Calculations on an In atom (bonded to 5 O; 2.17 Å from the defect) at an O vacancy (charge 0; the missing O was bonded to 3 In and 1 Ga; nearest metals In at 1.7 Å, In at 2.2 Å, Ga at 2.2 Å, In at 2.3 Å and Ga at 3.5 Å) in InGaZnO4 (amorphous) with LAK on r2SCAN geometries (remark: such values missed their lab check, which had only other elements; a learned potential made the glass; it may ionize in a larger cell) yield a quadrupole coupling C_Q of ¹¹⁵In of -145 MHz.